First-principles data

| Formula | Symmetry | Case | Functional | Remark | Result |
|---|---|---|---|---|---|
| SiMe3(NMe2) adsorbed on GaN(0001), with three Cl for every four top Ga atoms | - | molecular adsorption, coverage 0.95 nm⁻² | RPBE-D3//r2SCAN+rVV10 | not checked against measurements; the gap nearly closes, so it's sensitive to the cell and method; the slab has an unscreened polarization field | adsorbate binding energy E_b (more negative = stronger binding) -0.46 eV |
| clean Ti(0001) single-crystal surface | - | ordered monolayer of the phosphonic acid C4H11O3P (R-PO(OH)2 → RPO3H* + ½ H2, R = butyl), molecules packed at 3.85 per nm², 2 to a cell | optB88-vdW on rev-vdW-DF2 geometries | not checked against measurements; r2SCAN+rVV10's magnetism here may be an artefact; noisy by about 0.05 eV | substrate work function before coating 4.58 eV |
| non-crystalline In-Zn oxide of metal composition In:Zn = 2:1 | - | O atom (bonded to 2 In and 2 Zn; to 1 In and 2 Zn without the defect; 2.88 Å from the defect) at interstitial H (charge -1; as H on metal; nearest metals Zn at 1.6 Å, Zn at 2.4 Å, In at 2.7 Å, In at 3.3 Å and In at 3.4 Å) | HSE06 on r2SCAN geometries | such values missed their lab check; a learned potential made the glass; usually not the lowest form at this charge | ¹⁷O C_Q 0.95 MHz |
| gallium(III) antimonide | #216 | primary Ga recoil, 4-fold coordinated by Sb, 144 atoms in the cell, 0 K, knock-on direction ≈3° from [111] and 3° from an outward bond vector, Sb atom 2.6 Å ahead and 0.1 Å off that line, one run with recoil energy 14.3 eV | r2SCAN molecular dynamics | the pseudopotentials are a few % off in the closest collision | E_pot(t = 58.69 fs) − E_pot(perfect crystal) 3.33 eV; E_pot(t = 86.17 fs) − E_pot(perfect crystal) 7.35 eV; E_pot(t = 134.44 fs) − E_pot(perfect crystal) 9.75 eV; E_pot(t = 193.45 fs) − E_pot(perfect crystal) 11.31 eV; E_pot(t = 290.95 fs) − E_pot(perfect crystal) 10.66 eV; E_pot(t = 434.54 fs) − E_pot(perfect crystal) 4.61 eV |
| Al(CH3)2Cl* → Al(CH3)2* + Cl* step on a NiAl(110) slab with Al/Ni termination and 1.2 iPr-dad per nm² already adsorbed | - | 1.64 nm² cell, iPr-dad: 1,4-diisopropyl-1,4-diazabutadiene | RPBE//rev-vdW-DF2 | the saddle has no imaginary mode on a rigid slab; the clean surface's cell may differ in width | E_TS(covered) − E_TS(clean), both relative to the gas phase 0.27 eV |
| V_Ga near the interface of SiO2 on polar Al0.25Ga0.75N surfaces | - | distance into Al0.25Ga0.75N from interface 1 of 5.8 Å, interface 1 being the metal-polar (0001) face of Al0.25Ga0.75N against SiO2, neighbours 4 N | hybrid DFT (HSE06) | one site in one model | total spin magnetization in charge state -2 1 Bohr magnetons; R_min(N-N) across the vacancy (charge -2) 3.50 angstrom; Hirshfeld spin moment of the N atom carrying the most spin, charge state -2 0.75 Bohr magnetons |
| TS3 for Si–Ge cleavage by HF in the SiGe cluster model Si(GeH3)(OH)F-GeH3 in aqueous solution | - | 3 further explicit waters, etchant at 1 mol/L, associative path; at this point: 2 H transfers | ωB97M-V/SMD//B3LYP-D4 | - | net atomic charge of the silicon centre from intrinsic atomic orbitals 1.64 e; IAO charge on the leaving Ge -0.19 e |
| the aqueous reaction H2O2 + Ge(OH)(OGeOH) → Ge(OH)(OOH) + Ge(OH)2 | - | undissociated molecules at 1 mol/L in pure water, no explicit solvent | ωB97M-V/C-PCM//B3LYP-D4 | checked against only a few measurements | Gibbs free energy of reaction at 25 °C 9.5 kJ mol⁻¹ |